Calculated properties

- amorphous mixed oxide of indium, gallium and zinc in the atomic proportions 1:2:1, Zn atom (with a share of the trapped electrons; neighbours O at 1.94, 1.97 and 2.04 Å; nearest metal In at 2.66 Å; 1.74 Å from the defect) at an O vacancy (charge 0; the missing O was bonded to 2 In, 1 Ga and 1 Zn; nearest metals Zn at 1.7 Å, In at 2.1 Å, In at 2.1 Å, Ga at 2.5 Å and In at 3.3 Å): HSE06 ΔSCF on r2SCAN geometries (remark: not checked against measurements; a learned potential made the glass) Zn 2p binding energy relative to the average for zinc in the defect-free film -0.54 eV
- amorphous Al2O3 film on amorphous InGaZn4O7, Zn atom (bonded to 1 N at 1.90 Å and 3 O at 1.96 to 2.18 Å; bonded to the added N; 0.1 Å into the amorphous Al2O3 from the interface) at an O vacancy with 2 N in place of 2 O beside it (charge 0; 0.7 Å into the amorphous Al2O3 from the interface) in a stack: HSE06 ΔSCF (remark: atoms' shifts narrowly missed their lab check; one small model of the interface; includes a wider rearrangement of the stack; atoms move off their sites; includes this model's interface dipole) Zn 2p binding energy shift relative to the average inside the defect-free amorphous InGaZn4O7 0.41 eV
- indium zinc oxide (amorphous, 1 In per 3 Zn), Zn atom (neighbours O at 1.99, 2.00 and 2.02 Å; H at 1.55 Å; nearest metal Zn at 2.93 Å; 1.55 Å from the defect) at interstitial H (charge -1; as H on metal; nearest metals Zn at 1.5 Å, Zn at 1.8 Å, Zn at 2.1 Å, Zn at 2.7 Å and Zn at 3.1 Å): LAK ΔSCF on r2SCAN geometries (remark: not checked against measurements; a learned potential made the glass; usually not the lowest form at this charge; without the cell's charged background, about 0.2 eV higher per unit of positive charge) Zn 2p binding energy relative to the average for zinc in the defect-free film -0.13 eV
- gallium zinc oxide (amorphous, 2 Ga per 1 Zn), Zn atom (neighbours O at 1.83, 1.93 and 1.95 Å; nearest metal Zn at 2.93 Å; 2.17 Å from the defect) at an O vacancy (charge +2; the missing O was bonded to 2 Ga and 1 Zn; nearest metals Zn at 2.2 Å, Ga at 2.9 Å, Ga at 3.4 Å, Ga at 3.4 Å and Zn at 3.4 Å): r2SCAN ΔSCF (remark: not checked against measurements; a learned potential made the glass; includes a lasting rearrangement of the glass; without the cell's charged background, about 0.2 eV higher per unit of positive charge) Zn 2p binding energy relative to the average for zinc in the defect-free film 1.08 eV
- amorphous Ga-Zn oxide (Ga:Zn = 1:2), Zn atom (neighbours O at 1.83, 1.88 and 1.94 Å; nearest metal Zn at 2.87 Å), defect-free, quenched sample 4: HSE06 ΔSCF on r2SCAN geometries (remark: not checked against measurements; a learned potential made the glass) Zn 2p binding energy relative to the average for zinc in the defect-free film 0.36 eV
- indium zinc oxide (amorphous, 1 In per 2 Zn), Zn atom (with a share of the trapped electrons; neighbours O at 1.96, 2.02 and 2.06 Å; nearest metal Zn at 2.46 Å; 1.78 Å from the defect) at an O vacancy holding one H (charge -1; as H on metal; the missing O was bonded to 5 Zn; nearest metals Zn at 1.8 Å, Zn at 1.9 Å, Zn at 2.1 Å, Zn at 2.2 Å and Zn at 2.3 Å): LAK ΔSCF on r2SCAN geometries (remark: not checked against measurements; a learned potential made the glass; it may ionize in a larger cell; metals trap two of the electrons, and in HSE06 such forms are almost never as stable as charge +1; without the cell's charged background, about 0.2 eV higher per unit of positive charge) Zn 2p binding energy relative to the average for zinc in the defect-free film -0.25 eV
- amorphous HfO2 film on amorphous In3GaZn2O8, Zn atom (bonded to 4 O at 1.91 to 2.07 Å; 2.1 Å from the defect's centre; 5.4 Å into the amorphous In3GaZn2O8 from the interface) at an O vacancy (charge 0; 4.0 Å into the amorphous In3GaZn2O8 from the interface) in a stack: HSE06 ΔSCF (remark: atoms' shifts narrowly missed their lab check; one small model of the interface; includes a wider rearrangement of the stack; atoms move off their sites; the defect has rebonded away from its first site) Zn 2p binding energy shift relative to the average inside the defect-free amorphous In3GaZn2O8 0.30 eV
- amorphous mixed oxide of indium, gallium and zinc in the atomic proportions 2:1:3, Zn atom (neighbours O at 1.92, 1.92 and 2.03 Å; H at 1.70 Å; nearest metal Ga at 2.96 Å; 1.7 Å from the defect) at an O vacancy holding one H (charge -1; as H on metal; the missing O was bonded to 2 In and 2 Zn; nearest metals Zn at 1.8 Å, Zn at 1.9 Å, In at 2.4 Å, In at 3.1 Å and Zn at 3.5 Å): HSE06 ΔSCF on r2SCAN geometries (remark: not checked against measurements; a learned potential made the glass; the structure isn't a minimum in HSE06; it may ionize in a larger cell; metals trap two of the electrons, and in HSE06 such forms are almost never as stable as charge +1; without the cell's charged background, about 0.2 eV higher per unit of positive charge) Zn 2p binding energy relative to the average for zinc in the defect-free film 0.33 eV
- gallium zinc oxide (amorphous, 1 Ga per 1 Zn), Zn atom (with a share of the trapped electrons; neighbours O at 1.92, 1.96 and 2.11 Å; nearest metal Ga at 2.42 Å; 2.41 Å from the defect) at interstitial H (charge -1; as a hydroxyl; nearest metals Zn at 2.4 Å, Zn at 2.5 Å, Ga at 2.6 Å, Ga at 2.7 Å and Zn at 2.7 Å): r2SCAN ΔSCF (remark: not checked against measurements; a learned potential made the glass; metals trap two of the electrons; includes a lasting rearrangement of the glass; without the cell's charged background, about 0.2 eV higher per unit of positive charge) Zn 2p binding energy relative to the average for zinc in the defect-free film -0.39 eV
- gallium zinc oxide (amorphous, 5 Ga per 1 Zn), Zn atom (with a share of the trapped electrons; neighbours O at 2.05, 2.08 and 2.13 Å; nearest metal Ga at 2.60 Å; 1.84 Å from the defect) at an O vacancy (charge 0; the missing O was bonded to 2 Ga and 1 Zn; nearest metals Ga at 1.3 Å, Zn at 1.8 Å, Ga at 2.4 Å, Ga at 2.9 Å and Zn at 3.5 Å): LAK ΔSCF on r2SCAN geometries (remark: not checked against measurements; a learned potential made the glass) Zn 2p binding energy relative to the average for zinc in the defect-free film -0.19 eV
- amorphous mixed oxide of indium, gallium and zinc in the atomic proportions 1:1:4, metal with a share of the trapped electrons at an O vacancy holding one H (charge -1; with two electrons trapped on metals): HSE06 ΔSCF on r2SCAN geometries (remark: not checked against measurements; a learned potential made the glass; without the cell's charged background, about 0.2 eV higher per unit of positive charge; most sites may ionize in a larger cell; some sites include a lasting rearrangement of the glass; most sites are probably less stable than at charge +1) minimum Zn 2p core-level binding-energy shift over 14 Zn sites (relative to the Zn mean in the defect-free film) -0.42 eV, shift in Zn 2p core-electron binding energy (ΔCEBE) from the Zn average of the film without defects, maximum of 14 zinc sites 0.33 eV, average Zn 2p chemical shift for zinc bonded to 3 O (9 sites, relative to the mean zinc binding energy in the defect-free film) -0.07 eV
- amorphous mixed oxide of indium, gallium and zinc in the atomic proportions 1:3:6, Zn atom (with a share of the trapped electrons; neighbours O at 1.91, 2.00 and 2.12 Å; nearest metal Zn at 2.48 Å; 3.45 Å from the defect) at interstitial H (charge -1; as a hydroxyl; nearest metals Zn at 2.4 Å, Ga at 2.4 Å, Zn at 2.5 Å, Zn at 2.6 Å and Ga at 2.6 Å): LAK ΔSCF on r2SCAN geometries (remark: not checked against measurements; a learned potential made the glass; metals trap two of the electrons, and in HSE06 such forms are almost never as stable as charge +1; includes a lasting rearrangement of the glass; without the cell's charged background, about 0.2 eV higher per unit of positive charge) Zn 2p binding energy relative to the average for zinc in the defect-free film 0.17 eV
- amorphous mixed oxide of indium, gallium and zinc in the atomic proportions 3:1:1, Zn atom (with a share of the trapped electrons; neighbours O at 2.00, 2.02 and 2.07 Å; nearest metal In at 2.60 Å; 4.19 Å from the defect) at interstitial H (charge -1; as a hydroxyl; nearest metals Zn at 2.4 Å, In at 2.6 Å, Ga at 2.6 Å, In at 2.7 Å and In at 2.9 Å): LAK ΔSCF on r2SCAN geometries (remark: not checked against measurements; a learned potential made the glass; metals trap two of the electrons, and in HSE06 such forms are almost never as stable as charge +1; includes a lasting rearrangement of the glass; without the cell's charged background, about 0.2 eV higher per unit of positive charge) Zn 2p binding energy relative to the average for zinc in the defect-free film 0.15 eV
- indium zinc oxide (amorphous, 2 In per 1 Zn), Zn atom (neighbours O at 1.94, 1.95 and 2.01 Å; H at 1.66 Å; nearest metal In at 2.94 Å; 1.66 Å from the defect) at an O vacancy with one H 4.4 Å away (charge -1; as H on metal; the missing O was bonded to 2 In and 2 Zn; the metals nearest to the vacant site are In at 1.8 Å, In at 2.0 Å, Zn at 2.2 Å, Zn at 3.2 Å and In at 3.5 Å): HSE06 ΔSCF on r2SCAN geometries (remark: not checked against measurements; a learned potential made the glass; the structure isn't a minimum in HSE06; it may ionize in a larger cell; metals trap two of the electrons, and in HSE06 such forms are almost never as stable as charge +1; without the cell's charged background, about 0.2 eV higher per unit of positive charge) Zn 2p binding energy relative to the average for zinc in the defect-free film -0.02 eV
- gallium zinc oxide (amorphous, 1 Ga per 5 Zn), Zn atom (neighbours O at 1.89, 1.90 and 1.91 Å; nearest metal Ga at 2.88 Å; 2.32 Å from the defect) at an O vacancy (charge +2; the missing O was bonded to 1 Ga and 3 Zn; nearest metals Zn at 2.3 Å, Zn at 2.4 Å, Zn at 2.5 Å, Ga at 3.1 Å and Zn at 3.4 Å): HSE06 ΔSCF on r2SCAN geometries (remark: not checked against measurements; a learned potential made the glass; includes a lasting rearrangement of the glass; without the cell's charged background, about 0.2 eV higher per unit of positive charge) Zn 2p binding energy relative to the average for zinc in the defect-free film 1.11 eV
- amorphous SiO2 on amorphous InGaZnO4, Zn atom (bonded to 4 O at 1.92 to 2.07 Å; 2.4 Å from the defect's centre; 6.1 Å into the amorphous InGaZnO4 from the other interface) at an O vacancy with added H (charge +3; 6.3 Å into the amorphous InGaZnO4 from the interface) in a stack: HSE06 ΔSCF (remark: atoms' shifts narrowly missed their lab check; one small model of the interface; includes a wider rearrangement of the stack; an unsure alignment; atoms move off their sites; the passivant doesn't stay bonded at the defect) Zn 2p binding energy shift relative to the average inside the defect-free amorphous InGaZnO4 0.62 eV
- indium zinc oxide (amorphous, 1 In per 5 Zn), Zn atom (with a share of the trapped electrons; neighbours O at 1.93, 2.05 and 2.25 Å; nearest metal Zn at 2.44 Å; 1.53 Å from the defect) at an O vacancy (charge 0; the missing O was bonded to 1 In and 3 Zn; nearest metals Zn at 1.5 Å, Zn at 2.0 Å, Zn at 2.4 Å, In at 2.5 Å and Zn at 3.1 Å): HSE06 ΔSCF on r2SCAN geometries (remark: not checked against measurements; a learned potential made the glass) Zn 2p binding energy relative to the average for zinc in the defect-free film -0.11 eV
- amorphous mixed oxide of indium, gallium and zinc in the atomic proportions 1:3:2, Zn atom (neighbours O at 1.97, 1.98 and 1.99 Å; H at 1.68 Å; nearest metal Ga at 2.89 Å; 1.68 Å from the defect) at interstitial H (charge -1; as H on metal; nearest metals Zn at 1.7 Å, Zn at 1.7 Å, Ga at 2.6 Å, Ga at 3.0 Å and Zn at 3.6 Å): HSE06 ΔSCF on r2SCAN geometries (remark: not checked against measurements; a learned potential made the glass; usually not the lowest form at this charge; without the cell's charged background, about 0.2 eV higher per unit of positive charge) Zn 2p binding energy relative to the average for zinc in the defect-free film 0.00 eV
- amorphous mixed oxide of indium, gallium and zinc in the atomic proportions 5:1:6, Zn atom (neighbours O at 1.84, 1.87 and 1.93 Å; nearest metal Zn at 3.01 Å; 2.29 Å from the defect) at an O vacancy (charge +2; the missing O was bonded to 4 Zn; nearest metals Zn at 2.0 Å, Zn at 2.1 Å, Zn at 2.1 Å, Zn at 2.3 Å and Ga at 3.3 Å): r2SCAN ΔSCF (remark: not checked against measurements; a learned potential made the glass; without the cell's charged background, about 0.2 eV higher per unit of positive charge) Zn 2p binding energy relative to the average for zinc in the defect-free film 0.96 eV
- cubic ZnS, substitutional P impurity at the S site, charge -1, atom: Zn with 1 P at 2.26 Å and 3 S at 2.37 to 2.38 Å, 2.3 Å from the defect: HSE06 ΔSCF on r2SCAN geometries (remark: such values missed their lab check, which had only other elements) Zn 2p XPS chemical shift relative to the defect-free host -0.94 eV
- indium zinc oxide (amorphous, 1 In per 1 Zn), Zn atom (neighbours O at 1.97, 2.04 and 2.04 Å; H at 1.58 Å; nearest metal Zn at 2.76 Å; 1.58 Å from the defect) at an O vacancy holding one H (charge -1; as H on metal; the missing O was bonded to 1 In and 2 Zn; nearest metals Zn at 1.8 Å, In at 2.4 Å, Zn at 2.4 Å, In at 3.4 Å and Zn at 3.7 Å): LAK ΔSCF on r2SCAN geometries (remark: not checked against measurements; a learned potential made the glass; it may ionize in a larger cell; metals trap two of the electrons, and in HSE06 such forms are almost never as stable as charge +1; without the cell's charged background, about 0.2 eV higher per unit of positive charge) Zn 2p binding energy relative to the average for zinc in the defect-free film 0.18 eV
- indium zinc oxide (amorphous, 5 In per 1 Zn), Zn atom (neighbours O at 1.94, 2.04, 2.11 and 2.43 Å; H at 1.75 Å; nearest metal In at 3.07 Å; 1.75 Å from the defect) at an O vacancy with one H 3.4 Å away (charge -1; as H on metal; the missing O was bonded to 3 In and 1 Zn; the metals nearest to the vacant site are In at 1.7 Å, In at 2.0 Å, In at 2.4 Å, In at 2.5 Å and Zn at 3.7 Å): HSE06 ΔSCF on r2SCAN geometries (remark: not checked against measurements; a learned potential made the glass; the structure isn't a minimum in HSE06; it may ionize in a larger cell; metals trap two of the electrons, and in HSE06 such forms are almost never as stable as charge +1; without the cell's charged background, about 0.2 eV higher per unit of positive charge) Zn 2p binding energy relative to the average for zinc in the defect-free film 0.51 eV
- amorphous In-Ga-Zn oxide (In:Ga:Zn = 3:1:2), Zn atom (neighbours O at 1.88, 1.93, 1.99 and 2.11 Å; nearest metal Ga at 3.14 Å; 2.43 Å from the defect) at interstitial H (charge +1; as a hydroxyl; nearest metals Zn at 2.4 Å, In at 2.5 Å, Zn at 2.7 Å, In at 2.8 Å and Ga at 2.8 Å): r2SCAN ΔSCF (remark: not checked against measurements; a learned potential made the glass; without the cell's charged background, about 0.2 eV higher per unit of positive charge) Zn 2p binding energy relative to the average for zinc in the defect-free film 0.41 eV
- zinc blende ZnSe, substitutional Pb impurity at the Zn site, charge 0, atom: Zn with 4 Se at 2.43 to 2.46 Å, 4.1 Å from the defect: r2SCAN ΔSCF (remark: such values missed their lab check, which had only other elements) Zn 2p XPS chemical shift relative to the defect-free host -0.01 eV, initial-state contribution to the Zn 2p core-level shift relative to the perfect crystal 0.01 eV, screening contribution to the Zn 2p binding-energy shift with respect to the pristine crystal -0.02 eV